Calculated properties

[HSE06] orthorhombic LiCaBi [Pnma]: computed bandgap = 1.04 eV
[r2SCAN] monoclinic Y2Sc5Cl10 [Cm]: average volume per atom = 26.3 A^3/atom
[r2SCAN] trigonal KH3PO4Cl [P3]: average volume per atom = 13.1 A^3/atom
[r²SCAN+rVV10] monoclinic LuYCl6 [C2]: average volume per atom = 29.1 A^3/atom
[r2SCAN] orthorhombic EuAu3 [Cmcm]: maximum local magnetic moment = 6.76 μB, spontaneous magnetization = 0.00 T, abs(P(EF)) = 0.0 %, E(lowest non-FM order) − E(FM) = -4 meV per magnetic atom
[PBEsol] Ti2Zn [P63/mmc]: E_f = -0.10 eV per atom
[r2SCAN] trigonal ScMgB [P-3m1]: net magnetization = 0.07 Bohr magnetons per atom
[r2SCAN] orthorhombic BeTi2O2(AsO4)2 [Fdd2]: average volume per atom = 12.1 A^3/atom
[r²SCAN0] trigonal SrCa2F6 [P-3m1]: average volume per atom = 14.2 A^3/atom
[r²SCAN+U] monoclinic LiCoWCl6 [P2]: E_f = -1.22 eV per atom
[r2SCAN] NaTl2Bi [F-43m]: net magnetization = 0.00 Bohr magnetons per atom
[r²SCANh] trigonal PbBeO2 [P3121]: E_f = -1.81 eV per atom
[r2SCAN] monoclinic Cu(OH)F (copper hydroxyfluoride) [Cc]: maximum local magnetic moment = 0.71 μB, spontaneous magnetization = 0.00 T, E(lowest non-FM order) − E(FM) = -7 meV per magnetic atom
[r²SCAN+rVV10] hexagonal CaAs [P-62m]: shear modulus = 33 GPa, elastic modulus (E) = 82 GPa
[r²SCAN+U] monoclinic Na3MnI2Cl3 [P2/m] (remark: the magnetic order is undecided): maximum local magnetic moment = 4.64 μB, spontaneous magnetization = 0.24 T, E(lowest non-FM order) − E(FM) = 0.0 meV per magnetic atom
[r²SCAN+rVV10] hexagonal LaBe3As3 [P63/mmc]: E_f = -0.58 eV per atom
[r²SCAN+rVV10] monoclinic K3LiPb2O6 [C2/m]: computed smallest direct band-gap energy Eg,dir = 2.18 eV
[vdW-DF-cx] trigonal Ba2MgI6 [P-3]: net magnetization = 0.00 Bohr magnetons per atom
[HSE06] orthorhombic Sc4N2S3 [Pnnm]: computed smallest direct band-gap energy Eg,dir = 2.16 eV, volumetric mass density = 3.30 g/cm³, formation energy ΔEcp relative to the most competing phases = 130 meV/atom
[r²SCAN+rVV10] tetragonal CsCuSnAs2 [I-4m2]: volumetric mass density = 5.83 g/cm³, formation energy ΔEcp relative to the most competing phases = 75 meV/atom, cohesive energy (E_coh) = 3.19 eV per atom, density of states at the Fermi level = 0.12 per eV per atom
[r2SCAN] orthorhombic KBiTi2O6 [Imm2]: volumetric mass density = 5.25 g/cm³, cohesive energy (E_coh) = 5.37 eV per atom; vs experiment: K0.5Bi0.5TiO3 (alloy, tetragonal, P4mm): density = 5.77 g/cm³ (ceramic, 298 K, X-ray density, powder XRD Rietveld)
[r2SCAN] monoclinic Eu2NiCuAs2 [Pc]: bulk modulus B = 79 GPa
[r²SCAN+rVV10] orthorhombic Y2S3 (yttrium sulfide) [Pnma]: bulk modulus B = 87 GPa
[r2SCAN] orthorhombic Ag3P2O7 [Cmm2]: computed smallest direct band-gap energy Eg,dir = 0.37 eV